{"compound": "Ca3ZrPd4", "space_group": "P4/mmm, No. 123", "system": "hafnium-on-zirconium substitution (Hf(Zr)), substituted fraction x = 1/4", "method": "PBEsol", "density of states N(E) averaged over approximately E_F ± 0.4 eV [states/eV per atom]": 0.491}
{"compound": "ZnSn4", "space_group": "C2/c, No. 15", "method": "HSE06", "density of states N(E) averaged over approximately E_F ± 0.4 eV [states/eV per atom]": 0.406}
{"compound": "Ta2Fe3Sn", "space_group": "P6_3/mmc, No. 194", "system": "neutral missing tin atom (v(Sn)), periodic cell with 36 atoms", "method": "PBEsol", "density of states N(E) averaged over approximately E_F ± 0.4 eV [states/eV per atom]": 0.999, "spin polarization near E_F [%]": 4.62, "total spin magnetic moment of the cell [μ_B]": 27.63, "maximum site-projected spin moment [μ_B]": 1.680}
{"compound": "RuIr6Ga", "space_group": "P4/mmm", "system": "Ag substituting for Ru, 1 in 4", "method": "HSE06", "density of states N(E) averaged over approximately E_F ± 0.4 eV [states/eV per atom]": 0.575}
{"compound": "ZrHg", "space_group": "P4/mmm, No. 123", "system": "titanium-on-zirconium substitution (Ti(Zr)), substituted fraction x = 1/16", "method": "PBEsol", "remark": "doubtful", "density of states N(E) averaged over approximately E_F ± 0.4 eV [states/eV per atom]": 0.931, "spin polarization near E_F [%]": 0.19, "total spin magnetic moment of the cell [μ_B]": 0.566}
{"compound": "Ta2Se", "system": "two-dimensional structure", "method": "PBEsol", "density of states N(E) averaged over approximately E_F ± 0.4 eV [states/eV per atom]": 0.618}
{"compound": "CaGa3Al", "space_group": "I4mm, No. 107", "system": "neutral missing aluminum atom (v(Al)), periodic cell with 25 atoms", "method": "LDA", "density of states N(E) averaged over approximately E_F ± 0.4 eV [states/eV per atom]": 0.332}
{"compound": "LiBa5Nb4O15", "space_group": "R-3m, No. 166", "system": "neutral missing barium atom (v(Ba)) (site 1 of 3), periodic cell with 25 atoms", "method": "HSE06", "density of states N(E) averaged over approximately E_F ± 0.4 eV [states/eV per atom]": 0.359}
{"compound": "SrPdAuAsBi", "space_group": "P4/nmm", "method": "HSEsol", "density of states N(E) averaged over approximately E_F ± 0.4 eV [states/eV per atom]": 0.339}
{"compound": "Pt2GeSi", "space_group": "Pmc2_1, No. 26", "method": "HSE06", "density of states N(E) averaged over approximately E_F ± 0.4 eV [states/eV per atom]": 0.205}
{"compound": "La4SbP2Se", "space_group": "P2/m", "system": "neutral Se-on-P antisite (site 1 of 2), 32-atom cell", "method": "PBEsol", "density of states N(E) averaged over approximately E_F ± 0.4 eV [states/eV per atom]": 0.339}
{"compound": "PtNiAl2", "space_group": "I-4m2, No. 119", "system": "iron-on-platinum substitution (Fe(Pt)), substituted fraction x = 1/9", "method": "r2SCAN", "density of states N(E) averaged over approximately E_F ± 0.4 eV [states/eV per atom]": 0.289, "spin polarization near E_F [%]": -15.82, "total spin magnetic moment of the cell [μ_B]": 2.494, "maximum site-projected spin moment [μ_B]": 2.452}
{"compound": "V4GeSiN2", "space_group": "P-6m2, No. 187", "system": "aluminum-on-germanium substitution (Al(Ge)), substituted fraction x = 1/4", "method": "r2SCAN", "density of states N(E) averaged over approximately E_F ± 0.4 eV [states/eV per atom]": 0.746}
{"compound": "WPd4Au", "space_group": "Pmmm, No. 47", "system": "lithium-on-palladium substitution (Li(Pd)) (next to 4 Au, 7 Pd and 1 W), substituted fraction x = 1/24", "method": "r2SCAN", "density of states N(E) averaged over approximately E_F ± 0.4 eV [states/eV per atom]": 0.540}
{"compound": "Ta5Ru3", "space_group": "P4/mmm", "method": "HSE06", "remark": "doubtful: the cell isn't fully relaxed", "density of states N(E) averaged over approximately E_F ± 0.4 eV [states/eV per atom]": 0.840}
{"compound": "Hf3Zr2C2N3", "space_group": "C2/m", "method": "LDA", "density of states N(E) averaged over approximately E_F ± 0.4 eV [states/eV per atom]": 0.227}
{"compound": "SrLa2Ag2Al7", "space_group": "C2/m, No. 12", "system": "neutral missing lanthanum atom (v(La)), periodic cell with 36 atoms", "method": "r2SCAN", "density of states N(E) averaged over approximately E_F ± 0.4 eV [states/eV per atom]": 0.411}
{"compound": "Ir2Zn2B", "space_group": "P4/mbm, No. 127", "method": "HSE06", "density of states N(E) averaged over approximately E_F ± 0.4 eV [states/eV per atom]": 0.262}
{"compound": "Mg5Zn4", "space_group": "I4/mmm, No. 139", "system": "gallium-on-zinc substitution (Ga(Zn)), substituted fraction x = 1/12", "method": "PBEsol", "density of states N(E) averaged over approximately E_F ± 0.4 eV [states/eV per atom]": 0.345}
{"compound": "Y2PdGa7", "space_group": "P4mm", "system": "neutral Ga interstitial, 30-atom cell", "method": "v2-sregTM", "density of states N(E) averaged over approximately E_F ± 0.4 eV [states/eV per atom]": 0.353}
{"compound": "Ca2Cu4GeAs3", "space_group": "C222, No. 21", "method": "PBEsol", "density of states N(E) averaged over approximately E_F ± 0.4 eV [states/eV per atom]": 0.274}
{"compound": "HfTi3C2N2", "space_group": "Pmmm, No. 47", "system": "oxygen-on-nitrogen substitution (O(N)) (next to 2 Hf and 4 Ti), 25% O doping", "method": "SCAN", "density of states N(E) averaged over approximately E_F ± 0.4 eV [states/eV per atom]": 0.273}
{"compound": "Na16Ba6N", "space_group": "Im-3m, No. 229", "system": "neutral interstitial hydrogen (H(i)), periodic cell with 46 atoms", "method": "PBEsol", "density of states N(E) averaged over approximately E_F ± 0.4 eV [states/eV per atom]": 0.756}
{"compound": "Sr3Sn5", "space_group": "Cmcm, No. 63", "system": "indium-on-tin substitution (In(Sn)) (11-fold site), substituted fraction x = 1/20", "method": "optB88-vdW", "density of states N(E) averaged over approximately E_F ± 0.4 eV [states/eV per atom]": 0.422}